Calculated properties

Task: estimate the r²SCAN result for Si$_3$Ge (P-4m2) with a substitutional B concentration of 1.9×10²⁰/cm³ (0.521% of Si lattice sites) (ordered alloy, periodic array of neutral dopants, site beside 4 Si, at the undoped r2SCAN lattice, site symmetry -42m) (remark: not checked against measurements; another form is close in energy, and other methods may prefer it).
Answer: (E$_{VBM}$ − E$_F$)_SOC − (E$_{VBM}$ − E$_F$)_noSOC for the rigid-band pristine host with the same number of holes 0.035 eV

Task: estimate the r2SCAN+rVV10//rev-vdW-DF2 result for the reaction Ru(chd)(CO)3* → Ru(chd)(CO)2* + CO* on Al-terminated RuAl(100) precovered with 6.2 CH3 per nm² (1.61 nm² cell, chd: 1,3-cyclohexadiene) (remark: the same calculation in rev-vdW-DF2 missed its lab check on clean surfaces' barriers).
Answer: intrinsic activation energy of the surface step, from the adsorbed reactant 1.63 eV, TS energy vs. gas-phase reactant 0.73 eV and ΔΔE_TS (covered − clean, each vs. gas phase) 1.63 eV

Q: What does GGA-PBEsol give for PtAl$_2$ [Fm$\bar{3}$m, no. 225] (fluorite-type structure, at a hydrostatic pressure of 4 GPa)?
A: The unit cell dimension a is 5.843 Å.
Experimentally, PtAl2 (fluorite, Fm-3m) at ambient pressure has a = 5.91 Å (298 K).

Task: estimate the LAK on r2SCAN geometries result for a Ga atom (bonded to 5 O; to 4 O without the defect; 2.63 Å from the defect) at an O vacancy (charge +2; the missing O was bonded to 3 Ga; nearest metals Ga at 1.9 Å, Ga at 2.2 Å, Ga at 2.6 Å, In at 2.8 Å and Ga at 3.1 Å) in a-In-Ga-O (cation ratio In:Ga = 1:2) (remark: such values missed their lab check; a learned potential made the glass; includes a lasting rearrangement of the glass; the sign means little, as η is near 1).
Answer: ⁷¹Ga QCC (C_Q) 16.1 MHz